{"formula": "gaseous Hf(NEt2)", "case": "name: (diethylamido)hafnium", "xc": "binary-encounter-Bethe (BEB) theory on Hartree-Fock orbitals with an ωB97M-V threshold", "remark": "not checked against measurements", "total electron-impact ionization cross section at 8 eV [Å²]": 1.73, "total electron-impact ionization cross section at 10 eV [Å²]": 3.38, "total electron-impact ionization cross section at 12 eV [Å²]": 4.85, "total electron-impact ionization cross section at 15 eV [Å²]": 6.94}
{"formula": "layered hexagonal GaN co-doped with 16.7 cat% Be and 16.7 cat% Zr, held flat", "case": "stress-free, one quasi-random Ga32Be8Zr8N48 cell", "xc": "DFT (LDA)", "remark": "not checked against measurements", "lattice constant a [Å]": 3.278, "cell parameter c [Å]": 4.702}
{"formula": "zinc-blende GaP", "sg": "F-43m", "case": "Ir on Ga's site, in its lowest form at each charge", "xc": "hybrid DFT (HSE06)", "remark": "not checked against measurements", "relaxation volume in charge state +1 with the Fermi level at the valence band maximum [Å^3]": -2.9, "relaxation volume ΔV_rel of the +1 charge state, Fermi energy at the conduction band edge [Å^3]": -6.1, "min. slope of formation energy vs. (001) biaxial tensile strain across orientational variants of the defect, q = +1, E_F = VBM [meV/%]": -19, "largest (most positive) strain derivative of the formation energy among defect orientations, (001) biaxial tension, charge state +1, Fermi level at the valence band maximum [meV/%]": 37, "strain sensitivity of the defect formation energy under [110] uniaxial tensile stress, signed minimum over orientations (q = +1, Fermi level at VBM) [meV/%]": -42, "maximum strain derivative of the defect formation energy over orientations, uniaxial tension along [110], charge state +1, Fermi level at the VBM [meV/%]": 23}
{"formula": "reaction AlH3(N(CH3)3)* → AlH2(N(CH3)3)* + H* on Al/Ni-terminated NiAl(110) precovered with 1.2 iPr-amd per nm²", "case": "1.64 nm² cell, iPr-amd: N,N'-diisopropylacetamidinate", "xc": "rev-vdW-DF2", "d(Al–H) at the transition state for the bond being cleaved [Å]": 2.32, "transition-state imaginary-mode wavenumber with immobile slab atoms, sign dropped [1/cm]": 157, "net QTAIM charge on the adsorbate in the transition state [e]": 0.32, "ΔZPE‡ (forward) [eV]": -0.05}